{"formula": "amorphous InGaZnO4 quenched at 3 K/ps", "case": "O atom (bonded to 1 In and 2 Zn; 3.18 Å from the defect) at interstitial H (charge -1; as H on metal; nearest metals Zn at 1.7 Å, Ga at 1.8 Å, Ga at 3.0 Å, Zn at 3.3 Å and Ga at 3.3 Å)", "xc": "r2SCAN", "remark": "not checked against measurements; a learned potential made the glass; usually not the lowest form at this charge; includes a lasting rearrangement of the glass; without the cell's charged background, about 0.2 eV higher per unit of positive charge; with the core hole its sign may differ", "initial-state O 1s binding-energy shift (relative to its element's mean in the defect-free film) [eV]": -0.95, "initial-state O 1s binding-energy shift (relative to the same atom without the defect) [eV]": -0.03}